{"compound": "amorphous In-Zn oxide (In:Zn = 5:1)", "system": "O atom (bonded to 3 In and 1 Zn; 3.41 Å from the defect) at an O vacancy (charge 0; the missing O was bonded to 3 In; nearest metals In at 1.5 Å, In at 1.9 Å, In at 2.7 Å, In at 2.8 Å and Zn at 2.9 Å)", "method": "DFT (r2SCAN)", "remark": "not checked against measurements; a learned potential made the glass; with the core hole its sign may differ", "initial-state O 1s core-level shift (CLS) from the mean O binding energy in the defect-free film [eV]": 0.21, "initial-state ΔBE(O 1s) vs. the same atom without the defect [eV]": -0.13}
{"compound": "reaction Hf(MeCp)2(NH)* → Hf(MeCp)2N* + H* on Hf/N-terminated HfN(100)", "method": "optB88-vdW//rev-vdW-DF2", "remark": "this method puts whole depositions too far uphill; an adsorbate's ring lies on the surface, and has nearly left its metal", "reaction energy E_rxn, non-interacting separate adsorbates [eV]": 0.14}
{"compound": "oxygen diffusion toward the stepped Rh(211) surface from below", "system": "surface coverage of 5.6 O atoms per nm², 4 per supercell, most weakly adsorbed atom going from its most favorable site no deeper than 2.15 Å to its most favorable surface site, the rest left on the surface", "method": "rev-vdW-DF2", "remark": "not checked against measurements", "overall ΔE‡ (no ZPE correction) [eV]": 0.45, "zero-point energy correction to the barrier [eV]": -0.04, "attempt frequency ν_0 (T = 300 °C) [s⁻¹]": 9.3e+12}
{"compound": "Ni2Al3(11-20) surface", "space_group": "P-3m1", "system": "D5₁₃, 16.0 Å slab relaxed in a 1×1 surface cell, cut between planes 2.00 Å apart, Ni and Al outermost on both faces, Al atom 2.01 Å below the top atom", "method": "DFT (r2SCAN)", "out-of-plane displacement Δz from the bulk site (positive outward) [angstrom]": 0.03, "magnitude of the lateral shift from the unrelaxed bulk position [angstrom]": 0.00, "partial charge from Bader analysis [e]": 1.75, "shortest Al-Ni interatomic distance [angstrom]": 2.431}
{"compound": "monoclinic (P21/c) HfO2 with Gd on 6.25% of the cation sites and compensating vacancies on 1.56% of the O sites", "system": "clamped to the polar phase's (001) plane at +1% biaxial strain, in its own lowest orientation, one quasi-random Hf30Gd2O63 cell", "method": "DFT-LDA", "remark": "not checked against measurements", "energy relative to the polar orthorhombic Pca2_1 film [meV per formula unit]": -33.2}
{"compound": "clean Cu(111) surface", "system": "Sn atom (bonded to 4 O, and to Cu of the surface) of intact adsorbed Sn(OMe)4, adsorbed at a surface density of 1.14 × 10¹⁴ per cm²", "method": "PBEsol ΔSCF on r2SCAN+rVV10 geometries", "remark": "not checked against measurements; partly dissociated, with a bond stretched by over 18%", "core-level Sn 3d5/2 binding-energy shift (relative to Sn bonded to 4 O in gaseous Sn(OMe)4, after adding the adsorbate-free surface's work function) [eV]": -2.39}
{"compound": "substitutional H at a top-layer Ni site of the Ni-terminated δ-Ni2Si(100) surface", "system": "lattice parameters b < a < c, off-centre H in the vacancy, with vacancy formation", "method": "rev-vdW-DF2", "H z-coordinate relative to the top atoms of the clean slab (positive towards vacuum) [angstrom]": 0.39, "off-centre displacement of the hydrogen atom [angstrom]": 2.36, "nearest H–Ni separation [angstrom]": 1.63, "q_Bader(H) [e]": -0.19, "largest shift in a host atom's position [angstrom]": 0.38}
{"compound": "gas-phase dissociative electron attachment e⁻ + TeCl(OSiMe3) → TeCl⁻ + OSiMe3", "method": "PBE0-D3(BJ)//ωB97X-D3(BJ)", "remark": "not checked against measurements", "thermochemical onset at 0 K [eV]": 0.48}